DFT results

Cd4TeSe3 in Pm-3m / DFT (PBE) (remark: doubtful: it includes the strain energy of another functional's geometry) / alloy formation enthalpy from the Fm-3m parent compounds CdTe and CdSe 27.66 meV atom⁻¹